[PBEsol+DMFT at 600 K with a fixed double counting, paramagnetic, from the conductivity under 0.5 eV] rhombohedral CoFe6 in R-3m, double counting: fixed, bands: pbesol, kelvin: 600, wavelength: 5000: plasma energy of the conductivity under 0.5 eV by DMFT = 5.32 eV
[r²SCAN+DMFT at 600 K with no U on the anions and a fixed double counting, paramagnetic, from the conductivity under 0.5 eV] Co8N in Fm-3m: plasma energy of the conductivity under 0.5 eV by DMFT = 5.56 eV
[r²SCAN+DMFT at 600 K with no U on the anions, paramagnetic, from the conductivity under 0.5 eV] rhombohedral MgO4Ti2 in R3m: plasma energy of the conductivity under 0.5 eV by DMFT = 2.53 eV
[r²SCAN+DMFT at 600 K with no U on the anions, paramagnetic, from the conductivity under 0.5 eV] rhombohedral MgN2Nb in R-3m: plasma energy of the conductivity under 0.5 eV by DMFT = 4.83 eV
[r²SCAN+DMFT at 600 K with no U on the anions, paramagnetic, from the conductivity under 0.5 eV] orthorhombic O4Ti2V in Fdd2 (remark: as a metal, which may be false): plasma energy of the conductivity under 0.5 eV by DMFT = 2.79 eV
[r²SCAN+DMFT at 600 K with a fixed double counting, paramagnetic, from the conductivity under 0.5 eV] orthorhombic CoCrSi in Pnma: plasma energy of the conductivity under 0.5 eV by DMFT = 3.08 eV
[r²SCAN+DMFT at 600 K with a fixed double counting, paramagnetic, from the conductivity under 0.5 eV] hexagonal Fe3GaSi2 in P6/mmm: plasma energy of the conductivity under 0.5 eV by DMFT = 4.34 eV
[r²SCAN+DMFT at 600 K with no U on the anions, paramagnetic, from the conductivity under 0.5 eV] orthorhombic CaN3Ti2 in Immm: plasma energy of the conductivity under 0.5 eV by DMFT = 2.76 eV
[r²SCAN+DMFT at 600 K with a fixed double counting, paramagnetic, from the conductivity under 0.5 eV] hexagonal Fe3Ge2In in P6/mmm: plasma energy of the conductivity under 0.5 eV by DMFT = 3.89 eV
[r²SCAN+DMFT at 600 K with no U on the anions and a fixed double counting, paramagnetic, from the conductivity under 0.5 eV] tetragonal Mn2As (dimanganese arsenide) in P4/nmm: plasma energy of the conductivity under 0.5 eV by DMFT = 3.00 eV
[r²SCAN+DMFT at 600 K with no U on the anions, paramagnetic, from the conductivity under 0.5 eV] rhombohedral CoNiO3 in R-3: plasma energy of the conductivity under 0.5 eV by DMFT = 2.46 eV
[r²SCAN+DMFT at 600 K with a fixed double counting, paramagnetic, from the conductivity under 0.5 eV] cubic Fe7Pt in Im-3m: plasma energy of the conductivity under 0.5 eV by DMFT = 5.28 eV
[r²SCAN+DMFT at 600 K with no U on the anions, paramagnetic, from the conductivity under 0.5 eV] monoclinic N6ScTi5 in C2/m: plasma energy of the conductivity under 0.5 eV by DMFT = 6.55 eV
[r²SCAN+DMFT at 600 K with a fixed double counting, paramagnetic, from the conductivity under 0.5 eV] Fe2Co3Ga in P-62m, double counting: fixed, bands: r2scan, kelvin: 600, wavelength: 5000: plasma energy of the conductivity under 0.5 eV by DMFT = 4.92 eV
[r²SCAN+DMFT at 600 K with a fixed double counting, paramagnetic, from the conductivity under 0.5 eV] orthorhombic DyFeTc in Imma: plasma energy of the conductivity under 0.5 eV by DMFT = 4.77 eV
[r²SCAN+DMFT at 600 K with no U on the anions, paramagnetic, from the conductivity under 0.5 eV] orthorhombic IrNiO4 in Cmmm: plasma energy of the conductivity under 0.5 eV by DMFT = 2.70 eV
[r²SCAN+DMFT at 600 K with a fixed double counting, paramagnetic, from the conductivity under 0.5 eV] DyFe4Be in P6/mmm: plasma energy of the conductivity under 0.5 eV by DMFT = 4.45 eV
[r²SCAN+DMFT at 600 K with a fixed double counting, paramagnetic, from the conductivity under 0.5 eV] monoclinic CEr2Mn2Si2 in C2/m: plasma energy of the conductivity under 0.5 eV by DMFT = 3.12 eV
[r²SCAN+DMFT at 600 K with no U on the anions and a fixed double counting, paramagnetic, from the conductivity under 0.5 eV] Fe3GeTe2 in P63/mmc: plasma energy of the conductivity under 0.5 eV by DMFT = 2.94 eV
[r²SCAN+DMFT at 600 K with no U on the anions, paramagnetic, from the conductivity under 0.5 eV] rock-salt TiN in Fm-3m, double counting: following, bands: r2scan, kelvin: 600, wavelength: 633: plasma energy of the conductivity under 0.5 eV by DMFT = 7.24 eV
[r²SCAN+DMFT at 600 K with a fixed double counting, paramagnetic, from the conductivity under 0.5 eV] orthorhombic AlFeGa in Pmmm: plasma energy of the conductivity under 0.5 eV by DMFT = 4.09 eV
[r²SCAN+DMFT at 600 K with no U on the anions, paramagnetic, from the conductivity under 0.5 eV] Ti5CN4 in C2/m, double counting: following, bands: r2scan, kelvin: 600, wavelength: 5000: plasma energy of the conductivity under 0.5 eV by DMFT = 6.31 eV
[r²SCAN+DMFT at 600 K with a U on the anions, paramagnetic, from the conductivity under 0.5 eV] trigonal Ir2O6Y in P-31m, double counting: following, bands: r2scan, kelvin: 600, wavelength: 633 (remark: as a metal, which may be false): plasma energy of the conductivity under 0.5 eV by DMFT = 1.93 eV
[r²SCAN+DMFT at 600 K with a fixed double counting, paramagnetic, from the conductivity under 0.5 eV] HoFe3B2 in P6/mmm, double counting: fixed, bands: r2scan, kelvin: 600, wavelength: 5000: plasma energy of the conductivity under 0.5 eV by DMFT = 4.56 eV